First-principles data

Mg2Sc2MoWO8 (C2/m) by HISS (remark: not the ground state; doubtful: the cell and its end members may not have kept one structure) -> energy of mixing from MgScMoO4 and MgScWO4 in the Imma structure -207.9 meV/atom